crystal; space group; case; functional; remark; result
Ni5 O6; R3̄m; double counting: following, bands: r2scan, kelvin: 600, wavelength: 633; r²SCAN+DMFT at 600 K with no U on the anions; -; "paramagnet's gap in DMFT's optics 2.1 eV; reflectance at 633 nm by DMFT 13 %; absorption coefficient at 633 nm by DMFT 0.0 per μm; photon energy at which an insulator's absorption reaches 5 per μm by DMFT 3.0 eV; solar absorptance of an insulator's 200 nm film by DMFT 9 %"
Ni1 O3 V1; P1̄; double counting: following, bands: r2scan, kelvin: 600, wavelength: 633; r²SCAN+DMFT at 600 K with no U on the anions; as a metal, which may be false; "paramagnet's gap in DMFT's optics 0.0 eV; reflectance at 633 nm by DMFT 20 %; absorption coefficient at 633 nm by DMFT 9.2 per μm; weight of the conductivity under 0.5 eV by DMFT, as a share of the bands' 24 %; solar absorptance of a metal's flat surface by DMFT 79 %; daylight transmittance of a metal's 10 nm film by DMFT 66 %"
As6 Co2 Cs3 Fe4; Immm; double counting: fixed, bands: r2scan, kelvin: 600, wavelength: 5000; r²SCAN+DMFT at 600 K with no U on the anions and a fixed double counting; -; "paramagnet's gap in DMFT's optics 0.0 eV; reflectance at 5000 nm by DMFT 62 %; absorption coefficient at 5000 nm by DMFT 14.4 per μm; weight of the conductivity under 0.5 eV by DMFT, as a share of the bands' 93 %; solar absorptance of a flat surface by DMFT 59 %; daylight transmittance of a metal's 10 nm film by DMFT 50 %"
As2 Ca1 Fe1 Li1; Cccm; double counting: fixed, bands: r2scan, kelvin: 600, wavelength: 5000; r²SCAN+DMFT at 600 K with no U on the anions and a fixed double counting; -; "paramagnet's gap in DMFT's optics 0.0 eV; reflectance at 5000 nm by DMFT 74 %; absorption coefficient at 5000 nm by DMFT 16.6 per μm; weight of the conductivity under 0.5 eV by DMFT, as a share of the bands' 101 %; solar absorptance of a flat surface by DMFT 56 %; daylight transmittance of a metal's 10 nm film by DMFT 43 %"
Fe1 O1; I4̄m2; u: 9.0, double counting: following, bands: pbesol, kelvin: 600, wavelength: 633; PBEsol+DMFT at 600 K with U = 9 eV and no U on the anions; -; "paramagnet's gap in DMFT's optics 0.3 eV; reflectance at 633 nm by DMFT 11 %; absorption coefficient at 633 nm by DMFT 2.6 per μm; photon energy at which an insulator's absorption reaches 5 per μm by DMFT 2.8 eV; solar absorptance of an insulator's 200 nm film by DMFT 34 %"
Fe3 O6 W1; P1; u: 10.0, double counting: following, bands: pbesol, kelvin: 600, wavelength: 633; PBEsol+DMFT at 600 K with U = 10 eV and no U on the anions; -; "paramagnet's gap in DMFT's optics 1.8 eV; reflectance at 633 nm by DMFT 19 %; absorption coefficient at 633 nm by DMFT 2.4 per μm; photon energy at which an insulator's absorption reaches 5 per μm by DMFT 2.2 eV; solar absorptance of an insulator's 200 nm film by DMFT 31 %"
Fe1 Mn2 Si6; P4/mmm; double counting: fixed, bands: r2scan, kelvin: 600, wavelength: 5000; r²SCAN+DMFT at 600 K with a fixed double counting; -; "paramagnet's gap in DMFT's optics 0.0 eV; reflectance at 5000 nm by DMFT 84 %; absorption coefficient at 5000 nm by DMFT 23.0 per μm; weight of the conductivity under 0.5 eV by DMFT, as a share of the bands' 80 %; solar absorptance of a flat surface by DMFT 57 %; daylight transmittance of a metal's 10 nm film by DMFT 32 %"
Sr7Ru3O13; P4/mmm; double counting: following, bands: pbesol, kelvin: 600, wavelength: 633; PBEsol+DMFT at 600 K with no U on the anions; -; "paramagnet's gap in DMFT's optics 0.0 eV; reflectance at 633 nm by DMFT 15 %; absorption coefficient at 633 nm by DMFT 8.9 per μm; weight of the conductivity under 0.5 eV by DMFT, as a share of the bands' 76 %; solar absorptance of a metal's flat surface by DMFT 73 %; daylight transmittance of a metal's 10 nm film by DMFT 79 %"
In7 Ni4 O16 Sn1; P2/m; double counting: following, bands: r2scan, kelvin: 600, wavelength: 5000; r²SCAN+DMFT at 600 K with no U on the anions; -; "paramagnet's gap in DMFT's optics 0.0 eV; reflectance at 5000 nm by DMFT 91 %; absorption coefficient at 5000 nm by DMFT 23.1 per μm; weight of the conductivity under 0.5 eV by DMFT, as a share of the bands' 66 %; solar absorptance of a metal's flat surface by DMFT 79 %; daylight transmittance of a metal's 10 nm film by DMFT 92 %"
Fe4 Ga1 Ge1 Te3; P3̄m1; double counting: fixed, bands: r2scan, kelvin: 600, wavelength: 5000; r²SCAN+DMFT at 600 K with no U on the anions and a fixed double counting; -; "paramagnet's gap in DMFT's optics 0.0 eV; reflectance at 5000 nm by DMFT 68 %; absorption coefficient at 5000 nm by DMFT 13.7 per μm; weight of the conductivity under 0.5 eV by DMFT, as a share of the bands' 72 %; solar absorptance of a flat surface by DMFT 58 %; daylight transmittance of a metal's 10 nm film by DMFT 39 %"
Sc2TiN3; I4/mmm; double counting: following, bands: r2scan, kelvin: 600, wavelength: 633; r²SCAN+DMFT at 600 K with no U on the anions; -; "paramagnet's gap in DMFT's optics 0.0 eV; reflectance at 633 nm by DMFT 10 %; absorption coefficient at 633 nm by DMFT 10.5 per μm; weight of the conductivity under 0.5 eV by DMFT, as a share of the bands' 97 %; solar absorptance of a metal's flat surface by DMFT 54 %; daylight transmittance of a 10 nm film by DMFT 73 %"
Nd3 O12 Sr1 Ti4; Pm; double counting: following, bands: r2scan, kelvin: 600, wavelength: 5000; r²SCAN+DMFT at 600 K with no U on the anions; 4f levels left out; "paramagnet's gap in DMFT's optics 0.0 eV; reflectance at 5000 nm by DMFT 88 %; absorption coefficient at 5000 nm by DMFT 22.6 per μm; weight of the conductivity under 0.5 eV by DMFT, as a share of the bands' 67 %; solar absorptance of a flat surface by DMFT 79 %; daylight transmittance of a metal's 10 nm film by DMFT 87 %"
Cu1 Mn2 Te3; Imm2; double counting: fixed, bands: r2scan, kelvin: 600, wavelength: 5000; r²SCAN+DMFT at 600 K with no U on the anions and a fixed double counting; -; "paramagnet's gap in DMFT's optics 0.0 eV; reflectance at 5000 nm by DMFT 76 %; absorption coefficient at 5000 nm by DMFT 17.5 per μm; weight of the conductivity under 0.5 eV by DMFT, as a share of the bands' 70 %; solar absorptance of a flat surface by DMFT 63 %; daylight transmittance of a metal's 10 nm film by DMFT 52 %"
In3 Ni2 O8 Sn1; C2/m; double counting: following, bands: r2scan, kelvin: 600, wavelength: 5000; r²SCAN+DMFT at 600 K with no U on the anions; -; "paramagnet's gap in DMFT's optics 0.0 eV; reflectance at 5000 nm by DMFT 92 %; absorption coefficient at 5000 nm by DMFT 26.2 per μm; weight of the conductivity under 0.5 eV by DMFT, as a share of the bands' 91 %; solar absorptance of a flat surface by DMFT 75 %; daylight transmittance of a metal's 10 nm film by DMFT 90 %"
Mn5Fe3Si16; P4/mmm; double counting: fixed, bands: r2scan, kelvin: 600, wavelength: 5000; r²SCAN+DMFT at 600 K with a fixed double counting; -; "paramagnet's gap in DMFT's optics 0.0 eV; reflectance at 5000 nm by DMFT 85 %; solar absorptance of a flat surface by DMFT 58 %"
B4 Co1 Er1; Cmmm; double counting: fixed, bands: r2scan, kelvin: 600, wavelength: 5000; r²SCAN+DMFT at 600 K with a fixed double counting; 4f levels left out; "paramagnet's gap in DMFT's optics 0.0 eV; reflectance at 5000 nm by DMFT 88 %; absorption coefficient at 5000 nm by DMFT 28.1 per μm; weight of the conductivity under 0.5 eV by DMFT, as a share of the bands' 92 %; solar absorptance of a flat surface by DMFT 53 %; daylight transmittance of a metal's 10 nm film by DMFT 30 %"
SrGd3Ti4O12; Pm; double counting: following, bands: r2scan, kelvin: 600, wavelength: 5000; r²SCAN+DMFT at 600 K with no U on the anions; -; "paramagnet's gap in DMFT's optics 0.0 eV; reflectance at 5000 nm by DMFT 82 %; absorption coefficient at 5000 nm by DMFT 18.3 per μm; weight of the conductivity under 0.5 eV by DMFT, as a share of the bands' 58 %; solar absorptance of a flat surface by DMFT 82 %; daylight transmittance of a metal's 10 nm film by DMFT 89 %"
Mn1 Nb1; Pm3̄m; double counting: fixed, bands: r2scan, kelvin: 600, wavelength: 5000; r²SCAN+DMFT at 600 K with a fixed double counting; -; "paramagnet's gap in DMFT's optics 0.0 eV; reflectance at 5000 nm by DMFT 95 %; absorption coefficient at 5000 nm by DMFT 45.9 per μm; weight of the conductivity under 0.5 eV by DMFT, as a share of the bands' 90 %; solar absorptance of a flat surface by DMFT 36 %; daylight transmittance of a metal's 10 nm film by DMFT 10 %"
Fe1 N1; F4̄3m; j: 1.2, double counting: fixed, bands: r2scan, kelvin: 600, wavelength: 5000; r²SCAN+DMFT at 600 K with J = 1.2 eV, no U on the anions and a fixed double counting; as a metal, which may be false; "paramagnet's gap in DMFT's optics 0.0 eV; reflectance at 5000 nm by DMFT 87 %; absorption coefficient at 5000 nm by DMFT 33.2 per μm; weight of the conductivity under 0.5 eV by DMFT, as a share of the bands' 90 %; solar absorptance of a metal's flat surface by DMFT 34 %; daylight transmittance of a metal's 10 nm film by DMFT 26 %"
Ti4Fe3Co; Im-3m; double counting: fixed, bands: r2scan, kelvin: 600, wavelength: 5000; r²SCAN+DMFT at 600 K with a fixed double counting; -; "paramagnet's gap in DMFT's optics 0.0 eV; reflectance at 5000 nm by DMFT 89 %; absorption coefficient at 5000 nm by DMFT 31.7 per μm; weight of the conductivity under 0.5 eV by DMFT, as a share of the bands' 88 %; solar absorptance of a flat surface by DMFT 42 %; daylight transmittance of a metal's 10 nm film by DMFT 12 %"
Ca1 Fe1 H3; Pm3̄m; double counting: fixed, bands: r2scan, kelvin: 600, wavelength: 5000; r²SCAN+DMFT at 600 K with a fixed double counting; -; "paramagnet's gap in DMFT's optics 0.0 eV; reflectance at 5000 nm by DMFT 81 %; absorption coefficient at 5000 nm by DMFT 21.6 per μm; weight of the conductivity under 0.5 eV by DMFT, as a share of the bands' 49 %; solar absorptance of a flat surface by DMFT 71 %; daylight transmittance of a metal's 10 nm film by DMFT 82 %"
As2 Ge1 Li2 Mg1 Mn3; P4/nmm; double counting: fixed, bands: r2scan, kelvin: 600, wavelength: 5000; r²SCAN+DMFT at 600 K with no U on the anions and a fixed double counting; -; "paramagnet's gap in DMFT's optics 0.0 eV; reflectance at 5000 nm by DMFT 68 %; absorption coefficient at 5000 nm by DMFT 13.8 per μm; weight of the conductivity under 0.5 eV by DMFT, as a share of the bands' 63 %; solar absorptance of a flat surface by DMFT 56 %; daylight transmittance of a metal's 10 nm film by DMFT 39 %"
Hf2 N9 Ti5; C2/m; double counting: following, bands: r2scan, kelvin: 600, wavelength: 5000; r²SCAN+DMFT at 600 K with no U on the anions; -; "paramagnet's gap in DMFT's optics 0.0 eV; reflectance at 5000 nm by DMFT 70 %; absorption coefficient at 5000 nm by DMFT 20.9 per μm; weight of the conductivity under 0.5 eV by DMFT, as a share of the bands' 97 %; solar absorptance of a flat surface by DMFT 68 %; daylight transmittance of a metal's 10 nm film by DMFT 59 %"
Mg1 Mo2 O4; Fd3̄m; u: 4.2, double counting: following, bands: r2scan, kelvin: 600, wavelength: 633; r²SCAN+DMFT at 600 K with U = 4.2 eV and no U on the anions; as a metal, which may be false; "paramagnet's gap in DMFT's optics 0.0 eV; reflectance at 633 nm by DMFT 26 %; absorption coefficient at 633 nm by DMFT 21.8 per μm; weight of the conductivity under 0.5 eV by DMFT, as a share of the bands' 69 %; solar absorptance of a metal's flat surface by DMFT 58 %; daylight transmittance of a metal's 10 nm film by DMFT 84 %"
LaMnTe4; P4/nmm; double counting: following, kelvin: 600, wavelength: 633; r²SCAN+DMFT at 600 K with no U on the anions; -; "paramagnet's gap in DMFT's optics 0.0 eV; reflectance at 633 nm by DMFT 48 %; absorption coefficient at 633 nm by DMFT 18.1 per μm; weight of the conductivity under 0.5 eV by DMFT, as a share of the bands' 94 %; solar absorptance of a metal's flat surface by DMFT 50 %; daylight transmittance of a metal's 10 nm film by DMFT 76 %"
Mg2 Mo1 N3; Cmcm; double counting: following, bands: r2scan, kelvin: 600, wavelength: 633; r²SCAN+DMFT at 600 K with no U on the anions; -; "paramagnet's gap in DMFT's optics 0.0 eV; reflectance at 633 nm by DMFT 21 %; absorption coefficient at 633 nm by DMFT 6.9 per μm; weight of the conductivity under 0.5 eV by DMFT, as a share of the bands' 95 %; solar absorptance of a metal's flat surface by DMFT 71 %; daylight transmittance of a 10 nm film by DMFT 70 %"
MgTi2N3; C2/m; double counting: following, bands: r2scan, kelvin: 600, wavelength: 633; r²SCAN+DMFT at 600 K with no U on the anions; -; "paramagnet's gap in DMFT's optics 0.0 eV; reflectance at 633 nm by DMFT 13 %; absorption coefficient at 633 nm by DMFT 11.5 per μm; weight of the conductivity under 0.5 eV by DMFT, as a share of the bands' 90 %; solar absorptance of a metal's flat surface by DMFT 59 %; daylight transmittance of a metal's 10 nm film by DMFT 71 %"
Nb1 O6 Ti2; I4₁/amd; double counting: following, bands: r2scan, kelvin: 600, wavelength: 633; r²SCAN+DMFT at 600 K with no U on the anions; -; "paramagnet's gap in DMFT's optics 0.0 eV; reflectance at 633 nm by DMFT 8 %; absorption coefficient at 633 nm by DMFT 5.7 per μm; weight of the conductivity under 0.5 eV by DMFT, as a share of the bands' 86 %; solar absorptance of a metal's flat surface by DMFT 76 %; daylight transmittance of a 10 nm film by DMFT 93 %"
Co2 Fe5 S8; P4̄2m; double counting: fixed, bands: r2scan, kelvin: 600, wavelength: 5000; r²SCAN+DMFT at 600 K with no U on the anions and a fixed double counting; -; "paramagnet's gap in DMFT's optics 0.0 eV; reflectance at 5000 nm by DMFT 85 %; absorption coefficient at 5000 nm by DMFT 28.4 per μm; weight of the conductivity under 0.5 eV by DMFT, as a share of the bands' 74 %; solar absorptance of a flat surface by DMFT 42 %; daylight transmittance of a metal's 10 nm film by DMFT 53 %"
As2 Fe1 Mn1; C2/m; double counting: fixed, bands: r2scan, kelvin: 600, wavelength: 5000; r²SCAN+DMFT at 600 K with no U on the anions and a fixed double counting; -; "paramagnet's gap in DMFT's optics 0.0 eV; reflectance at 5000 nm by DMFT 84 %; absorption coefficient at 5000 nm by DMFT 27.4 per μm; weight of the conductivity under 0.5 eV by DMFT, as a share of the bands' 74 %; solar absorptance of a flat surface by DMFT 44 %; daylight transmittance of a metal's 10 nm film by DMFT 24 %"
Ni2 O4 Tl1; Fd3̄m; double counting: following, bands: r2scan, kelvin: 600, wavelength: 5000; r²SCAN+DMFT at 600 K with no U on the anions; -; "paramagnet's gap in DMFT's optics 0.0 eV; reflectance at 5000 nm by DMFT 75 %; absorption coefficient at 5000 nm by DMFT 16.3 per μm; weight of the conductivity under 0.5 eV by DMFT, as a share of the bands' 40 %; solar absorptance of a flat surface by DMFT 69 %; daylight transmittance of a metal's 10 nm film by DMFT 49 %"
KCo2Sb2; I4/mmm; double counting: fixed, bands: r2scan, kelvin: 600, wavelength: 5000; r²SCAN+DMFT at 600 K with no U on the anions and a fixed double counting; -; "paramagnet's gap in DMFT's optics 0.0 eV; reflectance at 5000 nm by DMFT 79 %; absorption coefficient at 5000 nm by DMFT 23.3 per μm; weight of the conductivity under 0.5 eV by DMFT, as a share of the bands' 94 %; solar absorptance of a flat surface by DMFT 53 %; daylight transmittance of a metal's 10 nm film by DMFT 44 %"